Q: What does r²SCAN+rVV10 give for a TiN (110) contact to MoS2 monolayer?
A: The unrelaxed work of adhesion is 1.328 J/m2, the vertical separation dz at the interface is 2.496 Å, the contact work function is 3.068 eV and the E_vac(with sheet) − E_vac(without sheet) is 1.478 eV.

Q: What does r²SCAN+rVV10 give for tetragonal CuBSe2 (103)/orthorhombic RuP2 (001)?
A: The work of separation W_sep is 1.39 J/m2, the shortest film–substrate distance is 2.19 Å and the interfacial dipole is -0.28 eV.

Q: What does r²SCAN+rVV10 give for orthorhombic GeSe (001)/monoclinic Y2MoO6 (100)?
A: The work of separation W_sep is 0.50 J/m2, the shortest film–substrate distance is 1.95 Å and the interfacial dipole is 0.55 eV.

Task: estimate the r²SCAN+rVV10 result for Al (111) deposited on spinel-type MgAl2O4 (001).
Answer: film–substrate separation 2.42 Å

Task: estimate the HSE06 + SOC result for the AlxGa1−xN (x = 0.25)–AlxGa1−xN (x = 0.5) heterointerface, coherently strained to (0001)-oriented Al0.25Ga0.75N (remark: this method failed a lab check: barrier for holes).
Answer: band offset VBM(first layer) − VBM(second layer) 0.175 eV

Q: What does r²SCAN+rVV10 with HSE06 band edges give for a cubic SiGe (110)/orthorhombic Sr3Sn2O7 (100) junction?
A: The band offset VBM(film) − VBM(substrate) is 3.13 eV and the band offset CBM(film) − CBM(substrate) is 0.01 eV.

Task: estimate the r²SCAN result for the IrZr–SiO2 interface (remark: a learned potential made the glass).
Answer: effective work function (EWF) 3.582 eV and vacuum work function of the electrode cleaved from the insulator 3.293 eV

Task: estimate the r²SCAN+rVV10 result for rhombohedral BiFeO3 (11-20)/cubic SrTiO3 (110).
Answer: work of separation W_sep 2.72 J/m2, shortest film–substrate distance 1.91 Å and interfacial dipole 0.60 eV

Q: What does r²SCAN+rVV10 with HSE06 band edges give for a cubic Ni (110) contact on cubic Cu2O (110) (remark: this method failed a lab check: a barrier's change between two metals on one substrate)?
A: The n-type barrier height is 0.88 eV and the p-type barrier height is 1.08 eV.

Task: estimate the r²SCAN with HSE06 band edges result for the largely disordered Hf3Ba–ZrO2 interface, with 2 interfacial O atoms per nm² (remark: a learned potential made the glass; doubtful).
Answer: p-type barrier height 4.37 eV

Q: What does a dielectric-dependent hybrid + SOC give for the KxNa1−xTaO3 (x = 0.5)–LaScO3 heterointerface, coherently strained to (001)-oriented Sr0.5Pb0.5Hf0.5Ti0.5O3?
A: The band offset VBM(first layer) − VBM(second layer) is -0.058 eV, the calculated band gap Eg of the first layer is 3.822 eV and the calculated band gap Eg of the second layer is 6.189 eV.

Task: estimate the r²SCAN with HSE06 band edges result for crystalline HfVN2 on amorphous ZrO2 with 2 O/nm² between them (remark: a learned potential made the glass; doubtful).
Answer: p-type barrier height 4.108 eV

Q: What does r²SCAN+rVV10 with HSE06 band edges give for Ir(111) on Sc2Si2O7(110) (thortveitite structure)?
A: The n-type barrier height is 2.46 eV.

Q: What does r²SCAN+rVV10 with HSE06 band edges give for a tetragonal LaCuOS (001)/cubic Hg3S2Cl2 (100) junction?
A: The band offset VBM(film) − VBM(substrate) is 1.40 eV and the band offset CBM(film) − CBM(substrate) is 1.18 eV.

Task: estimate the r²SCAN+rVV10 result for orthorhombic SrZrO3 (010)/cubic Fe (100) (remark: this method missed its lab check).
Answer: out-of-plane static dielectric constant of the film material (bulk value) 36.0 and bulk ε∞ of the film material along the surface normal 4.25

Task: estimate the r²SCAN+rVV10 with HSE06 band edges result for a hexagonal CaAgP (0001)/trigonal TiS2 (0001) junction.
Answer: band offset VBM(film) − VBM(substrate) 0.55 eV and band offset CBM(film) − CBM(substrate) 0.07 eV

Q: What does r²SCAN+rVV10 give for hexagonal InGaO3 (11-20)/cubic AlAs (110)?
A: The work of separation W_sep is 1.74 J/m2, the shortest film–substrate distance is 1.71 Å and the interfacial dipole is -1.32 eV.

Q: What does r²SCAN+rVV10 give for cubic TiRu (100)/orthorhombic AuSn4 (010)?
A: The work of separation W_sep is 3.44 J/m2, the shortest film–substrate distance is 2.70 Å and the work function difference (film minus the substrate) is -0.38 eV.

Task: estimate the r²SCAN+rVV10 result for orthorhombic Ru4Si3 (010)/trigonal Mg4Nb2O9 (0001).
Answer: shortest film–substrate distance 2.24 Å and interfacial dipole 1.20 eV

Q: What does r²SCAN+rVV10 give for hexagonal Pr (0001)/cubic CuAu3 (111)?
A: The work of separation W_sep is 2.95 J/m2, the shortest film–substrate distance is 2.79 Å and the work function difference (film minus the substrate) is -1.78 eV.

Q: What does dielectric-dependent PBE0 give for Ta0.8Sc0.2O1.67N0.42 on top of Si (remark: a learned potential made the glass; this method failed its lab check)?
A: The calculated band-gap energy of the gate insulator is 4.236 eV.

Task: estimate the a dielectric-dependent hybrid + SOC result for SrZr0.75Ti0.25O3/KTaO3 on BaTiO3(001).
Answer: band offset VBM(first layer) − VBM(second layer) -0.045 eV, calculated band gap Eg of the first layer 4.860 eV and calculated band gap Eg of the second layer 3.768 eV

Q: What does r²SCAN+rVV10 give for hexagonal Hf5Si3 (10-11)/trigonal HfS2 (0001) (remark: this method failed a lab check: work of separation)?
A: The work of separation W_sep is 1.35 J/m2.

Task: estimate the r²SCAN+rVV10 result for F-43m GaN(110) on P-43m Cu3VS4(110).
Answer: work of separation W_sep 1.13 J/m2, shortest film–substrate distance 1.93 Å and interfacial dipole 0.28 eV

Task: estimate the r²SCAN+rVV10 result for cubic Sc3InN (100)/orthorhombic Ag2SeO4 (001).
Answer: shortest film–substrate distance 2.01 Å and interfacial dipole -2.11 eV

Task: estimate the r²SCAN+rVV10 result for hexagonal PtSb (10-11)/tetragonal InGaSb2 (001) [zincblende (100)].
Answer: shortest film–substrate distance 2.57 Å and interfacial dipole 0.93 eV

Task: estimate the r²SCAN+rVV10 with HSE06 band edges result for a tetragonal YSi2 (001) contact on tetragonal AgGaTe2 (103) (remark: this method failed a lab check: a barrier's change between two metals on one substrate).
Answer: n-type barrier height 0.53 eV and p-type barrier height 0.53 eV

Q: What does r²SCAN+rVV10 give for the 2D heterostructure HfNCl/GaS?
A: The interfacial binding energy (Eb) is 12.90 meV/Å^2, the interfacial distance is 3.385 Å and the interfacial dipole is -0.058 eV.

Task: estimate the r²SCAN+rVV10 result for tetragonal MgSiAs2 (110)/orthorhombic Sr2Ge (001).
Answer: work of separation W_sep 1.20 J/m2, shortest film–substrate distance 2.50 Å and interfacial dipole 2.02 eV

Task: estimate the r²SCAN result for CdZnTe2 (001) covered by Ni.
Answer: specific interfacial energy 1.27 J/m2

Task: estimate the HSE06 result for substitutional As on the N site at the Al0.25Ga0.75N/GaN(0001) interface (2.85 x 10^14 cm^-2).
Answer: energy of segregation to the interface from within GaN -0.02 eV, energy of segregation to the interface from within Al0.25Ga0.75N -0.33 eV, impurity transfer energy from bulk GaN to bulk Al0.25Ga0.75N 0.31 eV and shift of the VBO and CBO (Al0.25Ga0.75N − GaN) -0.21 eV

Task: estimate the r²SCAN result for amorphous Ga0.7Nb0.3O1.8 on Si (remark: a learned potential made the glass; this method failed its lab check).
Answer: density of the dielectric 4.280 g/cm3 and electronic dielectric constant of the gate insulator 3.360